[DFT (r2SCAN)] cubic ErOs (#221): rigidity modulus = 59 GPa, modulus of elasticity in tension = 156 GPa
[r2SCAN+rVV10] cubic Ga32As31 (#215): magnetization M = 0.00 μB per atom
[r2SCAN+rVV10] InAlSi2Se4S2 (P1): heat of formation = -0.70 eV/atom
[r2SCAN+rVV10] monoclinic GdSb12As10PTe36 (#8) (remark: the magnetic order is undecided): maximum on-site magnetic moment = 7.06 μ_B, μ0M = 0.04 T, E(lowest non-FM order) − E(FM) = 0.0 meV per magnetic atom
[DFT (r2SCAN)] monoclinic GdZr6MoO16 (#5): heat of formation = -3.49 eV/atom
[DFT (r2SCAN)] tetragonal Y2Sc3Ru4 (#139): average volume per atom = 19.0 Å3/atom
[hybrid DFT (HSE06)] triclinic Bi8In3IrTa3SbO28 (#1): calculated energy gap = 2.47 eV
[hybrid DFT (HSE06)] Ru2O3 (R-3c): calculated direct band gap = 1.03 eV, crystallographic density Dx = 8.03 g/cc, formation energy ΔEcp relative to the most competing phases = 81 meV per atom
[hybrid DFT (HSE06)] tetragonal Mg5Te4S (#119): calculated energy gap = 3.06 eV
[DFT (r2SCAN)] (10-11)-oriented trigonal Ba23HgSb8(BO3)8 surface (#156) (remark: perhaps lowered by a distortion): specific surface energy = 0.56 J m-2
[r2SCAN+U+rVV10] monoclinic TiVO4(OH) (#14): rigidity modulus = 48 GPa, modulus of elasticity in tension = 118 GPa
[r2SCAN+rVV10] hexagonal vanadium(IV) sulfide (#194): crystallographic density Dx = 3.65 g/cc, formation energy ΔEcp relative to the most competing phases = 22 meV per atom, E_coh = 4.74 eV/atom, Fermi-level density of states = 0.24 per eV per atom
[DFT-PBEsol] (112)-oriented tetragonal CsAg7Bi8F32 surface (#139): specific surface energy = 0.26 J m-2
[DFT (r2SCAN)] MgTi36SnSi16N18 (P-6m2): crystallographic density Dx = 4.77 g/cc, formation energy ΔEcp relative to the most competing phases = 78 meV per atom, E_coh = 5.93 eV/atom, Fermi-level density of states = 0.35 per eV per atom
[r2SCAN+rVV10] monoclinic Rb2HfTe3 (#12) (remark: with spin-orbit coupling): formation energy ΔEcp relative to the most competing phases = 32 meV per atom
[r2SCAN+rVV10] (10-17)-oriented rhombohedral LiNdSe2 surface (#166): specific surface energy = 0.53 J m-2
[r2SCAN+rVV10] hcp zinc metal (#194): rigidity modulus = 47.6 GPa, modulus of elasticity in tension = 121 GPa [experiment: shear modulus 41.9 GPa (hexagonal), Young's modulus 100 GPa (hexagonal, 293 K)]
[DFT (r2SCAN)] monoclinic AgRu(SO4)2 (#12): maximum on-site magnetic moment = 0.62 μ_B, μ0M = 0.00 T, E(lowest non-FM order) − E(FM) = -16 meV per magnetic atom
[DFT (r2SCAN)] rhombohedral Ti3Ag2N2 (#166): heat of formation = -1.12 eV/atom
[DFT (r2SCAN)] hexagonal Ti8Ga5C4 (#187): heat of formation = -0.79 eV/atom
[DFT (r2SCAN)] orthorhombic ZrCoGa2Al3 (#65), slab: large (remark: −0.83 eV on another face): H adsorption energy (r2SCAN) = -0.16 eV
[DFT (r2SCAN)] orthorhombic actinium sesquioxide (#60): rigidity modulus = 40 GPa, modulus of elasticity in tension = 108 GPa
[DFT (r2SCAN)] orthorhombic Mg3BeAl4Si4C9 (#63): heat of formation = -0.17 eV/atom
[DFT (r2SCAN)] orthorhombic CsZnScSe2S (#63): magnetization M = 0.00 μB per atom
[DFT (r2SCAN)] Ni5Ga2SiB2 (P4/mbm): magnetization M = 0.00 μB per atom
[DFT (r2SCAN)] Ti7V2Sn2C8 (R-3m) (remark: the magnetic order is undecided): magnetization M = 0.06 μB per atom
[DFT (r2SCAN)] diamond-cubic germanium (#227): crystallographic density Dx = 5.28 g/cc, formation energy ΔEcp relative to the most competing phases = 1 meV per atom, E_coh = 3.88 eV/atom [experiment: density 5.33 g/cm³ (300 K, intrinsic), cohesive energy 3.9 eV per atom (diamond)]
[r2SCAN+rVV10] Ac4O5S (P-3m1): bulk elastic modulus = 105 GPa
[DFT (r2SCAN)] Lu2Mn3O7 (Pnnm): crystallographic density Dx = 7.18 g/cc, formation energy ΔEcp relative to the most competing phases = 12 meV per atom, E_coh = 6.01 eV/atom
[DFT (r2SCAN)] tetragonal Ag2CuNbTe4 (#111): bulk elastic modulus = 24 GPa
[DFT (r2SCAN)] (10-11)-oriented hexagonal SrBe3O4 surface (#190): specific surface energy = 1.32 J m-2
[DFT (r2SCAN)] (110)-oriented orthorhombic Sr2Cu2Ga surface (#71): specific surface energy = 0.60 J m-2